Calculated properties

HSE06 on r2SCAN+rVV10 geometries predicts that polar orthorhombic (Pca21) HfO2 with Bi on 12.5% of the cation sites and compensating vacancies on 3.12% of the O sites (stress-free, one quasi-random Hf28Bi4O62 cell, lowest unconstrained path found for polarization reversal in 32 formula units) (remark: not checked against measurements) has a switching barrier of 28.9 meV per formula unit.
LDA predicts that Al,Y-codoped polar orthorhombic (Pca2_1) Hf₀.₅Zr₀.₅O₂ with Al on 3.12% and Y on 3.12% of the cation sites and compensating vacancies on 1.56% of the O sites (fully relaxed, one Hf₁₅Zr₁₅AlYO₆₃ SQS, uniform switching through the tetragonal P4_2/nmc structure) (remark: not checked against measurements) has a switching barrier of 35.8 meV per formula unit, an energy of the reversed state relative to the start, with the dopants left in place of 8.7 meV per formula unit and a spontaneous polarization (half the charge switched along c) of 50.3 μC/cm².